Within GGA-PBEsol, the neutral hydrogen interstitial (H<sub>i</sub>) in A15 W<sub>3</sub>Si (Si-rich environment, 32 atoms per supercell) is found to have a formation enthalpy of 1.17 eV.
Ag4C4N4Te3S in Pm was studied in M06-SX (remark: doubtful: it includes the strain energy of another functional's geometry), where its mixing energy relative to AgCNS and AgCNTe in the Pnnm structure equals 8.403 meV per atom.
Within HSEsol, tin replacing indium (Sn<sub>In</sub>) in CsCl-type RhIn (substitution level 1/16) is found to have a density of states within about 0.4 eV of the Fermi energy of 0.449 states/eV per atom.
Within GGA-PBEsol, the (110) surface of ScPdCuSn in F-43m (6.8 Å thin film) is found to have an E<sub>vac</sub> − E<sub>F</sub> of 4.20 eV.
TaMoB in Cmcm was studied in HSE (remark: doubtful: it includes the strain energy of another functional's geometry), where its E<sub>f</sub> equals -0.65 eV per atom.
Chromium replacing vanadium (Cr<sub>V</sub>) in V<sub>2</sub>W in I4/mmm (substitution level 1/18) was studied in r2SCAN+rVV10, where its substitution energy E<sub>sub</sub> equals 0.24 eV.
Y2Sn3Si in C2221 was studied in GGA-PBEsol, where its average distance between Sn and its 3 nearest neighbours equals 2.793 angstrom.
Within HSE, IrB<sub>3</sub> in P6<sub>3</sub>/mmc is found to have a density of states within about 0.2 eV of the Fermi energy of 0.316 states/eV per atom.
Within r²SCAN, a neutral vacant gallium site (Va<sub>Ga</sub>) (site 1 of 2) in In<sub>2</sub>GaN<sub>3</sub> in R3 (24-atom cell, chemical potentials of the pure elements) is found to have a formation enthalpy of 7.28 eV.
Substitutional vanadium on the tungsten site (site 2 of 3) in W3ReS2Se6 in #6 (1 in 6) was studied in rVV10, where its density of states within about 0.4 eV of the Fermi energy equals 0.308 states/eV per atom.
Zn substituting for Co in Ba2CoAgN in P4/mmm (1 in 6) was studied in PET-OMat-S (machine-learned potential) (remark: doubtful: the cells may differ in a second way, such as a distortion that only some of them made, so their differences needn't come from the stated change), where its substitution energy E<sub>sub</sub> equals 0.73 eV.
Within DFT-LDA, a neutral vacant tungsten site (Va<sub>W</sub>) (site 1 of 4) in ordered TaW<sub>4.5</sub>Mo<sub>0.5</sub> in I4/mmm (supercell size: 24 atoms) is found to have a density of states within about 0.4 eV of the Fermi energy of 0.553 states/eV per atom.
Carbon replacing nitrogen (C<sub>N</sub>) in La<sub>2</sub>NiN<sub>2</sub> in I4/mmm (substitution level 1/10) was studied in GGA-PBEsol, where its substitution energy E<sub>sub</sub> equals 2.94 eV.
A (10-10)-oriented slab of Sc<sub>3</sub>Ir<sub>2</sub>In<sub>3</sub> (~13 Å thick, indexed on the ordered crystal's axes, outermost Sc replaced by Mg) was studied in GGA-PBEsol, where its density of states within about 0.2 eV of the Fermi energy equals 0.654 states/eV per atom.
The (110) surface of Mg<sub>2</sub>NbPd<sub>3</sub> in P4/mmm (4.1 Å thin film) was studied in r²SCAN, where its density of states within about 0.2 eV of the Fermi energy equals 0.772 states/eV per atom.
Within r²SCAN, aluminum replacing gallium (Al<sub>Ga</sub>) in Ti<sub>2</sub>Ga in I4/mmm (substitution level 1/9) is found to have a density of states within about 0.4 eV of the Fermi energy of 0.667 states/eV per atom.